{"compound": "Hf(NEtMe)4 adsorbed on bare Ta(110)", "system": "coverage 0.81 per nm², intact", "method": "rev-vdW-DF2", "shortest N-Ta bond length between adsorbate and surface [angstrom]": 2.29}